IrCoNiAl3 (Amm2, orthorhombic) by PBEsol+DMFT → maximum long-time d-shell magnetic moment in the paramagnetic phase 0.337 Bohr magnetons, highest instantaneous on-site magnetic moment of the d electrons 1.357 Bohr magnetons
SrCaNI (R-3m, rhombohedral) by PBEsol → arithmetic mean of the Voigt and Reuss shear moduli 30.83 GPa, E_Hill 76.94 GPa, elastic stiffness constant C11 99.99 GPa, elastic stiffness constant C12 34.48 GPa, elastic stiffness constant C13 24.53 GPa
BaSrBi2Cu2S6 (Amm2) by optPBE-vdW → mean atomic volume 23.9 Å3/atom
TiTaRu2 (Cmmm, orthorhombic), neutral Ta monovacancy (next to 8 Ru, 4 Ta and 2 Ti), 24-atom supercell by r2SCAN+SOC → electronic DOS in a window of about ±0.4 eV centered on the Fermi energy 0.395 states/eV per atom
WCo2Pt (I-4m2, tetragonal), neutral Co monovacancy (site 2 of 2), 36-atom supercell, elemental reference states by MACE-MPA-0 (machine-learned potential) → E_form 1.96 eV
MnTeMoO6, neutral Mo monovacancy in a sheet, 36-atom supercell by r2SCAN+rVV10 → total magnetic moment per cell 20 Bohr magnetons, maximum site-projected spin moment 4.240 Bohr magnetons
Ti2Ir9Co (P4/mmm), Au substituting for Ir (site 1 of 4), 1 in 36 by PBEsol (remark: not the ground state) → electronic DOS in a window of about ±0.4 eV centered on the Fermi energy 0.854 states/eV per atom, spin polarization around the Fermi energy -0.71 %, total magnetic moment per cell 7.913 Bohr magnetons, maximum site-projected spin moment 1.435 Bohr magnetons
GaAlGe, film with its surfaces parallel to the (110) planes, ca. 11 Å thick, in the ordered crystal's own setting, outermost Al sites occupied by Cd by WC → theoretical bandgap 0.00 eV